Formula, Space group, Method, ε′(633 nm), Imaginary permittivity ε″ at 633 nm
V2MoCr2, No. 166, r2SCAN, 3.5, 33
Ca8Pt2Sb, No. 12, r2SCAN, -4.8, 10